DFT results

At the r2SCAN+rVV10 level, RuO<sub>4</sub> on Ge(100)-(2×1) with each dimer atom capped by a single Cl (adsorbed as the whole molecule, 0.78 per square nanometre) (remark: not checked against measurements; at best metastable, as a reacted form is lower in r2SCAN+rVV10; a bond of the surface opens) shows an adsorption energy, defined as E(adsorbate/surface) − E(surface) − E(free adsorbate) of -0.87 eV.

According to r2SCAN with semicore states, an O atom (bonded to 2 In and 2 Ga at 2.01 to 2.34 Å) in amorphous In-Ga-Zn-O (In:Ga:Zn = 1:2:1) (defect-free, melt-quenched sample 7) (remark: such values missed their lab check; a learned potential made the glass; the sign means little, as η is near 1) has a ¹⁷O C_Q of -1.73 MHz.

At the PBEsol on HSE06 geometries level, the hafnium-magnesium pair (Hf<sub>Zr</sub>–Mg<sub>Zr</sub>) in monoclinic ZrO<sub>2</sub> (charge -1, spin 1/2, about C1 symmetry, nucleus: Mg with 6 O at 2.02 to 2.24 Å, part of the defect, 2.18 Å from the atom with the most spin) (remark: this charge is never the stable one; the isotropic part lacks core polarization) shows a ²⁵Mg isotropic hyperfine coupling constant of 1.98 MHz and an anisotropic ²⁵Mg hyperfine coupling constant b (A∥ = a + 2b) of -0.17 MHz.

According to rev-vdW-DF2, an ordered monolayer of the phosphonic acid C12H27O3P (R-PO(OH)2 → RPO3H* + ½ H2, R = dodecyl) on bare Pt(111) (5 molecules per nm², 1 per cell) (remark: includes a rearrangement of the surface) has a number of tail bonds in the gauche conformation of 0 per cell, a mean molecule–substrate bond count of 2 per molecule and an average O–Pt bond length (molecule–surface) of 2.17 Å.

According to HSE06, Pt on Y's site in rhombohedral YOF (R-3m) (with the pure elements as reservoirs) (remark: a hybrid suits this metal reservoir poorly; not checked against measurements) has a midgap formation energy of 9.53 eV, a q minimizing the formation energy E<sub>f</sub>(q) at E<sub>F</sub> = E<sub>g</sub>/2 above the VBM of -1 e, an E<sub>f</sub>(q = +3, E<sub>F</sub> = E<sub>VBM</sub>) of 7.49 eV, an E<sub>f</sub>(q = +2, E<sub>F</sub> = E<sub>VBM</sub>) of 7.99 eV, an E<sub>f</sub>(q = +1, E<sub>F</sub> = E<sub>VBM</sub>) of 9.30 eV and an E<sub>f</sub>(q = 0, E<sub>F</sub> = E<sub>VBM</sub>) of 10.88 eV.

According to ωB97M-V//ωB97X-D3(BJ), the gas-phase ligand exchange RuH(O)F3 + SiH4 → RuH2(O)F2 + SiH3F has an Eckart tunneling correction factor for the highest transition state at 100 °C of 1, an Eckart tunneling correction factor for the highest transition state at 200 °C of 1, an Eckart tunneling correction factor for the highest transition state at 300 °C of 1 and an Eckart tunneling correction factor for the highest transition state at 400 °C of 1.

At the HSE06-D3(BJ)//r2SCAN+rVV10 level, the etch step (*C)2CH2 → the surface without it + CH2(g) (CH2 leaving; once the site has reacted with 1 H2) on 1 ML H on diamond(111), i.e. one H atom per top-layer C atom (lateral cell size: 0.88 nm²) (remark: its k-points omit Γ, so the gap may be too wide) shows a calculated gap between the highest occupied and lowest unoccupied levels of the thin slab before reaction, including surface states of 3.72 eV, an energy of the highest occupied state of the initial slab, referenced to vacuum of -4.38 eV, a lowest unoccupied orbital energy of the initial slab on the absolute vacuum scale of -0.66 eV, a calculated electronic gap of the thin slab model at the TS geometry, counting surface states of 2.04 eV, a calculated gap between the highest occupied and lowest unoccupied levels of the thin slab, surface states included, after the step and loss of any gaseous product of 2.74 eV and a slab HOMO energy vs. vacuum after reaction, with any gas-phase product removed of -3.66 eV.

According to r2SCAN+rVV10, the reaction O-Fe(C5H5)* + HCOOH → O-Fe(O2CH)* + CpH (co-reactant's ligand exchange; following O-H* + FeCp2 → O-Fe(C5H5)* + CpH; the grafted Fe is bonded to one O and one OH of the surface) on α-cristobalite SiO<sub>2</sub>(101) surface with a single-silanol density of 4.9 nm⁻² (1.63 nm² simulation cell) (remark: this method missed its lab check on barriers) has an activation barrier from the adsorbed state of 0.41 eV, a relative energy of the transition state (zero = separated reactants) of -0.51 eV, a reverse barrier from the adsorbed products of 0.49 eV and an overall activation energy, largest rise from any state to a later one, with desorption included of 0.81 eV.